Calculations on BaGa3Sn [I4mm] with r2SCAN meta-GGA yield a spectrally averaged (700–1350 nm) volume-normalised absorption of a small nanosphere in water of 4.3 μm² per μm³ and a spectrally averaged (400–700 nm) volume-normalised absorption of a small nanosphere in water of 11.2 μm² per μm³. With r2SCAN meta-GGA, we obtain for Mo₂Al intermetallic [I4/mmm, no. 139] a V/N of 15.4 Å^3/atom.